DFT results

We ran HSE06 on r²SCAN+rVV10 geometries on a substrate-free ZrO₂ film 8 cation layers thick, cut parallel to the (011) plane of the monoclinic P21/c crystal (NH-for-O exchange at a coverage of 3 per 38 Å² on each surface) (remark: not checked against measurements; sensitive to the arrangement of H; the k-mesh can miss a band edge) and found that its mean ionization potential (IP) of the top and bottom surfaces is 5.88 eV, its electron affinity averaged over both surfaces is 1.23 eV and its computed band-gap energy (counting any surface states) is 4.65 eV.
We ran HSE06 on r²SCAN+rVV10 geometries on a substrate-free Hf₀.₅Zr₀.₅O₂ film with a thickness of 2 cation layers, cut parallel to the (111) plane of the polar Pca21 crystal (polar axis [001], Hf planes alternating with Zr planes, 1×2 cell, 1 × (O²⁻ adsorbed on the + face, O²⁻ removed from the − face) per 91 Å² cell) (remark: this method missed its lab check; it may have no barrier to the lower form; only metastable; the k-mesh can miss a band edge) and found that its IP (bulk VBM, P⁺ surface) is 8.10 eV and its ionisation energy from the bulk band edge (polarisation's negative face) is 7.65 eV.
We ran r²SCAN+rVV10 on a free-standing (011) film of 8 cation layers cut from polar orthorhombic (Pca21) HfO2 (polar axis c, with 3 × (O replaced by 2 F) on each face per 37 Å² cell) (remark: not checked against measurements; the k-mesh can miss a band edge) and found that its ionization energy at the positive polar face is 8.29 eV, its ionization potential (IP) of the negative polar face is 9.44 eV, its P+ surface electron affinity is 3.74 eV, its EA (negative polar face) is 4.89 eV and its computed band-gap energy (counting any surface states) is 4.55 eV.